Simulation summary

formula	space group	system	functional	remark	result
Ca2Al2Se5	P-3m1	neutral Ca vacancy, 36-atom cell	optB88-vdW	doubtful	total spin moment m_s of the cell 0.208 μB; largest single-site spin moment (m_max) 0.116 μB
Br1 H1 O1 Rb2(010) surface	P2₁/m	11.0 Å film	r2SCAN+rVV10	-	surface energy 0.33 J m-2
Ge4 Nb2 Sb4 Ta1 V1	I4mm	-	PET-OMat-S (machine-learned potential)	-	formation enthalpy -0.25 eV/atom
Ge4 Pd4 S3 Se1	P1	-	PET-OMat-S (machine-learned potential)	-	volume 18.0 Å^3/atom
F6 Pb2 Sr1	Immm	-	PBEsol	doubtful	harmonic mean of the directional hole effective masses 2.920 m0
C5 Hf1 Ti4	I4/m	-	r2SCAN	-	unit-cell edge length a 6.950 Å; c-axis lattice parameter 4.407 Å
Ga2 Se1 Te1	Pnma	-	PBEsol+D3	-	volume 26.6 Å^3/atom
C3 Hf2 V1(101̄0) surface	P3̄m1	5.5 Å film	r2SCAN	-	density of states within about 0.2 eV of the Fermi energy 0.284 states/eV per atom
O4 Sc2 Y1	Cmcm	-	HSEsol	-	density of states within about 0.4 eV of the Fermi energy 0.123 states/eV per atom
Al1 Cu1 La2 Pd5	Cm	-	PET-OMat-S (machine-learned potential)	doubtful: the cell and its end members may not have kept one structure	enthalpy of mixing ΔH_mix from the P3̄m1 end members La₂Pd₆Al and La₂Cu₆Al 1.182 meV per atom
Nb5GaSn2	C2/c	-	r2SCAN	-	unit-cell edge length a 11.85 Å; cell length b 10.68 Å; c-axis lattice parameter 5.153 Å; density ρ 8.729 g/cc; mean nearest-neighbour (NN) spacing 2.730 Å; β angle of the conventional unit cell 115.8 degrees
Mg1 Pd4 Si3 Sr2	P4̄m2	neutral Siᵢ center, 40-atom cell	r2SCAN	-	maximum host-atom displacement 1.918 Å
Ru4 Sc1 Sn6(001) surface	I4̄2m	9.8 Å film	PBEsol	-	density of states within about 0.2 eV of the Fermi energy 0.717 states/eV per atom
Al2 Ca2 Mg1 Tl4	C2/m	-	r2SCAN	-	formation enthalpy -0.18 eV/atom
S3 Te1 Zn4	I4̄2m	-	PBEsol+D3(BJ)+U	-	harmonic mean of the directional hole effective masses 0.360 m0
Hf1 Sb1 Ti1	P4/nmm	-	r2SCAN	-	unit-cell edge length a 3.918 Å; c-axis lattice parameter 7.846 Å
Mo1 N2 Zr1	Pnma	-	vdW-DF3-opt2	-	theoretical E_gap 0.00 eV
Al1 Ga1 Pd1(100) surface	I4mm	10.0 Å film	HISS	-	density of states within about 0.2 eV of the Fermi energy 0.191 states/eV per atom
Bi1 O1 S2 Te1(100) surface	P4/nmm	11.8 Å film	MACE-MPA-0 (machine-learned potential)	-	surface energy 0.24 J m-2
P2 S6 Sb1 Tl1	P2₁	Cd_Tl center, 1 in 4	PBEsol	-	substitution energy E_sub 1.15 eV
Ir1 P1 Te1(010) surface	Pmn2₁	14.7 Å film	r2SCAN	-	work function Φ 4.87 eV
TaMo3ReS10	Cm	sheet, 2 layers	r2SCAN+rVV10	doubtful	ionization energy 5.25 eV
Al5 Ga2 P7	Imm2	neutral v_Al center (site 3 of 3), 28-atom cell	LDA	-	largest single-site spin moment (m_max) 0.323 μB
Ir1 Ru1 Sc1 Zr1(110) surface	F4̄3m	11.4 Å film	r2SCAN+SOC	-	density of states within about 0.2 eV of the Fermi energy 0.671 states/eV per atom